## gaseous GeOI, name: iodooxogermanium
ωB97M-V//ωB97X-D3(BJ) results
remark: spin-contaminated
I 5p share of the orbital emptied by vertical ionization: 47 %
Ge 4s share of the orbital emptied by vertical ionization: 22 %
Ge 4p share of the orbital emptied by vertical ionization: 16 %
O 2p share of the orbital emptied by vertical ionization: 11 %